Calculated properties

AlPt₄Y₂Zn₃ (P4̄m2) by r²SCAN -> real part of the dielectric constant at a wavelength of 633 nm -9.5, dielectric loss factor ε″ at 633 nm wavelength 14
Al₃CoHf₃Ni₂ (P6̄2m) by r²SCAN -> bulk modulus B0 159 GPa
MgCo2Al (P4/mmm) by r²SCAN -> number of electrons in occupied 3d states per Co atom 8.0, Co 3d-band center vs. EF (occupied states) -1.58 eV, number of electrons in occupied 3p states per Al atom 2.6, Al 3p-band center vs. EF (occupied states) -3.58 eV
RuTi₆Zn₅ (Cmmm) by r²SCAN -> CIELAB lightness L* 80, CIELAB a* -1, color parameter b* 5, chroma in the CIE L*a*b* colour space 5